Calculated properties

HP-Bi2O3 (P31c) was studied in DFT-r2SCAN (remark: signs depend on the cell's orientation), where its second-harmonic coefficient (d33) equals -20.9 pm/V, its second-harmonic coefficient (d11) equals 5.15 pm/V and its second-harmonic coefficient (d31) equals 3.30 pm/V.
Within DFT-r2SCAN, ZnIn<sub>2</sub>Te<sub>3</sub>S (#1) (remark: signs depend on the cell's orientation) is found to have a second-harmonic coefficient (d14) of 74.3 pm/V, a second-harmonic coefficient (d12) of 13.1 pm/V, a second-harmonic coefficient (d31) of -12.5 pm/V, a second-harmonic coefficient (d32) of -10.1 pm/V, a second-harmonic coefficient (d23) of 9.02 pm/V and a second-harmonic coefficient (d11) of -8.06 pm/V.
BaAl<sub>2</sub>O<sub>4</sub> (barium aluminate) (#40) was studied in DFT-r2SCAN (remark: signs depend on the cell's orientation), where its second-harmonic coefficient (d33) equals -1.05 pm/V, its second-harmonic coefficient (d32) equals 0.85 pm/V and its second-harmonic coefficient (d31) equals 0.34 pm/V.
Within DFT-r2SCAN, Zn<sub>4</sub>Si<sub>2</sub>O<sub>7</sub>(OH)<sub>2</sub>·H<sub>2</sub>O (#44) (remark: signs depend on the cell's orientation) is found to have a second-harmonic coefficient (d33) of 0.69 pm/V, a second-harmonic coefficient (d32) of -0.23 pm/V and a second-harmonic coefficient (d31) of 0.04 pm/V.
ordered Mg<sub>0.75</sub>Cd<sub>0.25</sub>Te (#215) was studied in DFT-r2SCAN (remark: signs depend on the cell's orientation), where its second-harmonic coefficient (d14) equals 18.1 pm/V.
Pb<sub>5</sub>I<sub>2</sub>F<sub>8</sub> (#160) was studied in DFT-r2SCAN (remark: signs depend on the cell's orientation), where its second-harmonic coefficient (d31) equals 4.61 pm/V, its second-harmonic coefficient (d33) equals -3.70 pm/V and its second-harmonic coefficient (d22) equals -0.11 pm/V.
Within DFT-r2SCAN, KSr(BH<sub>4</sub>)<sub>3</sub> (#33) (remark: signs depend on the cell's orientation) is found to have a second-harmonic coefficient (d31) of -0.07 pm/V, a second-harmonic coefficient (d33) of 0.04 pm/V and a second-harmonic coefficient (d32) of 0.01 pm/V.
Within DFT-r2SCAN, Ge<sub>4</sub>SiS<sub>6</sub> (#9) (remark: signs depend on the cell's orientation) is found to have a second-harmonic coefficient (d33) of -14.7 pm/V, a second-harmonic coefficient (d11) of -11.4 pm/V, a second-harmonic coefficient (d31) of 7.59 pm/V, a second-harmonic coefficient (d32) of 6.98 pm/V, a second-harmonic coefficient (d13) of 1.66 pm/V and a second-harmonic coefficient (d12) of 1.12 pm/V.
RhSi<sub>3</sub>P<sub>2</sub> (#1) was studied in DFT-r2SCAN (remark: signs depend on the cell's orientation), where its second-harmonic coefficient (d32) equals 15.0 pm/V, its second-harmonic coefficient (d12) equals -6.81 pm/V, its second-harmonic coefficient (d31) equals 4.43 pm/V and its second-harmonic coefficient (d14) equals -3.65 pm/V.
Within DFT-r2SCAN, ordered Sr<sub>0.25</sub>Ca<sub>0.75</sub>SnO<sub>3</sub> (#6) (remark: signs depend on the cell's orientation) is found to have a second-harmonic coefficient (d32) of -0.37 pm/V, a second-harmonic coefficient (d11) of 0.31 pm/V, a second-harmonic coefficient (d33) of -0.23 pm/V, a second-harmonic coefficient (d31) of -0.21 pm/V, a second-harmonic coefficient (d13) of -0.04 pm/V and a second-harmonic coefficient (d12) of -0.03 pm/V.
Within DFT-r2SCAN, HgGeSe (#31) (remark: signs depend on the cell's orientation) is found to have a second-harmonic coefficient (d33) of -62.2 pm/V, a second-harmonic coefficient (d31) of -9.13 pm/V and a second-harmonic coefficient (d32) of -2.42 pm/V.
Cd4BeS5 (I-4) was studied in DFT-r2SCAN (remark: signs depend on the cell's orientation), where its second-harmonic coefficient (d14) equals 9.87 pm/V and its second-harmonic coefficient (d31) equals 8.06 pm/V.
BaGa2GeSe6 (P1) was studied in DFT-r2SCAN (remark: signs depend on the cell's orientation), where its second-harmonic coefficient (d13) equals -8.99 pm/V, its second-harmonic coefficient (d33) equals 8.75 pm/V, its second-harmonic coefficient (d31) equals -7.48 pm/V and its second-harmonic coefficient (d14) equals -7.43 pm/V.
Cu3VTe3S (R3m) was studied in DFT-r2SCAN (remark: signs depend on the cell's orientation), where its second-harmonic coefficient (d22) equals 34.0 pm/V, its second-harmonic coefficient (d33) equals 14.1 pm/V and its second-harmonic coefficient (d31) equals 5.61 pm/V.
Within DFT-r2SCAN, Ca<sub>3</sub>ZnGe<sub>5</sub>O<sub>14</sub> (#150) (remark: signs depend on the cell's orientation) is found to have a second-harmonic coefficient (d11) of -1.55 pm/V.
Cd<sub>3</sub>Te<sub>2</sub>Se (#9) was studied in DFT-r2SCAN (remark: signs depend on the cell's orientation), where its second-harmonic coefficient (d33) equals -66.3 pm/V, its second-harmonic coefficient (d12) equals -46.6 pm/V, its second-harmonic coefficient (d11) equals 46.2 pm/V, its second-harmonic coefficient (d32) equals 33.0 pm/V, its second-harmonic coefficient (d31) equals 32.4 pm/V and its second-harmonic coefficient (d13) equals -0.23 pm/V.
ordered InTe<sub>0.5</sub>S<sub>2.5</sub> (#1) was studied in DFT-r2SCAN (remark: signs depend on the cell's orientation), where its second-harmonic coefficient (d16) equals 5.77 pm/V, its second-harmonic coefficient (d14) equals 4.04 pm/V, its second-harmonic coefficient (d22) equals -2.60 pm/V and its second-harmonic coefficient (d23) equals 1.77 pm/V.
Within DFT-r2SCAN, AgAl<sub>5</sub>Se<sub>8</sub> (#111) (remark: signs depend on the cell's orientation) is found to have a second-harmonic coefficient (d14) of -8.75 pm/V.
GeSbF<sub>5</sub> (#1) was studied in DFT-r2SCAN (remark: signs depend on the cell's orientation), where its second-harmonic coefficient (d31) equals 1.10 pm/V, its second-harmonic coefficient (d33) equals 0.73 pm/V, its second-harmonic coefficient (d16) equals 0.69 pm/V, its second-harmonic coefficient (d12) equals -0.56 pm/V, its second-harmonic coefficient (d32) equals 0.47 pm/V and its second-harmonic coefficient (d13) equals 0.45 pm/V.
ordered PbZr<sub>0.25</sub>Ti<sub>0.75</sub>O<sub>3</sub> (#107) was studied in DFT-r2SCAN (remark: signs depend on the cell's orientation), where its second-harmonic coefficient (d31) equals 15.7 pm/V and its second-harmonic coefficient (d33) equals -0.61 pm/V.
LaSi<sub>3</sub>N<sub>5</sub> (#19) was studied in DFT-r2SCAN (remark: signs depend on the cell's orientation), where its second-harmonic coefficient (d14) equals -2.93 pm/V.
Ba<sub>2</sub>LaInO<sub>5</sub> (#36) was studied in DFT-r2SCAN (remark: signs depend on the cell's orientation), where its second-harmonic coefficient (d31) equals -1.92 pm/V, its second-harmonic coefficient (d32) equals 1.00 pm/V and its second-harmonic coefficient (d33) equals -0.27 pm/V.
Within DFT-r2SCAN, BaGa2O4 (Ama2) (remark: signs depend on the cell's orientation) is found to have a second-harmonic coefficient (d33) of -2.27 pm/V, a second-harmonic coefficient (d32) of 1.75 pm/V and a second-harmonic coefficient (d31) of 0.76 pm/V.
Within DFT-r2SCAN, CuMg2GaS4 (I-42m) (remark: signs depend on the cell's orientation) is found to have a second-harmonic coefficient (d14) of 2.13 pm/V.
Within DFT-r2SCAN, ordered ZnSiAs<sub>1.5</sub>P<sub>0.5</sub> (#5) (remark: signs depend on the cell's orientation) is found to have a second-harmonic coefficient (d16) of 62.3 pm/V, a second-harmonic coefficient (d23) of -57.4 pm/V, a second-harmonic coefficient (d14) of -48.0 pm/V and a second-harmonic coefficient (d22) of 3.76 pm/V.
ordered Ba<sub>0.5</sub>Sr<sub>0.5</sub>AgTeF (#99) was studied in DFT-r2SCAN (remark: signs depend on the cell's orientation), where its second-harmonic coefficient (d31) equals -3.14 pm/V and its second-harmonic coefficient (d33) equals 0.78 pm/V.
CaLaAgF6 (P3) was studied in DFT-r2SCAN (remark: signs depend on the cell's orientation), where its second-harmonic coefficient (d11) equals -0.53 pm/V, its second-harmonic coefficient (d33) equals -0.31 pm/V, its second-harmonic coefficient (d22) equals 0.29 pm/V and its second-harmonic coefficient (d31) equals 0.07 pm/V.
BaSiO<sub>3</sub> (barium metasilicate) (#19) was studied in DFT-r2SCAN (remark: signs depend on the cell's orientation), where its second-harmonic coefficient (d14) equals 0.21 pm/V.
Within DFT-r2SCAN, Na5Sm4Si4O16F (I-4) (remark: signs depend on the cell's orientation) is found to have a second-harmonic coefficient (d31) of -0.21 pm/V and a second-harmonic coefficient (d14) of -0.01 pm/V.
Within DFT-r2SCAN, ZnCl2 (I-42d) (remark: signs depend on the cell's orientation) is found to have a second-harmonic coefficient (d14) of 1.74 pm/V.
Ag<sub>2</sub>InBSe<sub>4</sub> (#82) was studied in DFT-r2SCAN (remark: signs depend on the cell's orientation), where its second-harmonic coefficient (d31) equals -59.5 pm/V and its second-harmonic coefficient (d14) equals -34.5 pm/V.
Within DFT-r2SCAN, Ba3Nb6Si4O26 (P-62m) (remark: signs depend on the cell's orientation) is found to have a second-harmonic coefficient (d11) of 1.43 pm/V.